[ωB97M-V//ωB97X-D3(BJ)] WCl₃Br⁺ + Br dissociation pathway of isolated WCl₃Br₂⁺ (remark: not checked against measurements; far from the other functionals): dissociation energy at 0 K = 1.41 eV
[r2SCAN on HSE06 geometries] rutile SnO₂ (space group P4₂/mnm), tin-site aluminum, charge 0, spin 1/2, about C2v symmetry, nucleus: Sn with 6 O at 2.06 to 2.09 Å, 4.14 Å from the atom with the most spin, mean of 4 alike (remark: the isotropic part lacks core polarization): isotropic ¹¹⁹Sn hyperfine coupling a = 24.9 MHz, axial ¹¹⁹Sn hyperfine coupling b (A∥ = a + 2b) = -0.47 MHz